First-principles data

GaBP2 in P3m1
functional: GGA-PBEsol
remark: doubtful: the gap is so narrow that the bands may be inverted
mean electron effective mass: 0.32 electron masses

orthorhombic Mo1 P3 Ta1 W1 in Amm2, no. 38, W_Mo⁰ center, cell size N_atoms = 30
functional: GGA-PBEsol
density of states within about 0.4 eV of the Fermi level: 0.409 states/eV per atom